First-principles data

When Sr₂IrGa₇ in P4̄m2, no. 115 is calculated with r2SCAN, the interband ε2 at 0.5 eV is 69, the interband ε2 at 0.75 eV is 33, the interband ε2 at 1 eV is 23, the interband ε2 at 1.25 eV is 17, the interband ε2 at 1.5 eV is 14 and the interband ε2 at 2 eV is 30.
When Fe₃Co₅ in Cmmm, no. 65 is calculated with r2SCAN, the interband ε2 at 3 eV is 20 and the interband ε2 at 5 eV is 4.6.
We ran r2SCAN on Sc₃MnGa₂ in Cmmm, no. 65 and found that its interband ε2 at 3 eV is 14 and its interband ε2 at 5 eV is 8.7.
We ran r2SCAN on HfCu₂Zn₂ in Pmmn, no. 59 and found that its interband ε2 at 0.5 eV is 88, its interband ε2 at 0.75 eV is 44, its interband ε2 at 1 eV is 30, its interband ε2 at 1.25 eV is 24, its interband ε2 at 1.5 eV is 22 and its interband ε2 at 2 eV is 11.
We ran r2SCAN on NbRhGa in P6̄m2, no. 187 and found that its interband ε2 at 0.5 eV is 9.7, its interband ε2 at 0.75 eV is 3.8, its interband ε2 at 1 eV is 8.0, its interband ε2 at 1.25 eV is 15, its interband ε2 at 1.5 eV is 26 and its interband ε2 at 2 eV is 33.
We ran r2SCAN on CaYAg2Ga4 in Amm2 and found that its interband ε2 at 3 eV is 14 and its interband ε2 at 5 eV is 6.0.
When CrFe₂Zn in Cmm2, no. 35 is calculated with r2SCAN, the interband ε2 at 0.5 eV is 75, the interband ε2 at 0.75 eV is 66, the interband ε2 at 1 eV is 47, the interband ε2 at 1.25 eV is 39, the interband ε2 at 1.5 eV is 33 and the interband ε2 at 2 eV is 26.
When LaMgCuSi₂ in I4̄m2, no. 119 is calculated with r2SCAN, the interband ε2 at 0.5 eV is 27, the interband ε2 at 0.75 eV is 19, the interband ε2 at 1 eV is 23, the interband ε2 at 1.25 eV is 19, the interband ε2 at 1.5 eV is 19 and the interband ε2 at 2 eV is 18.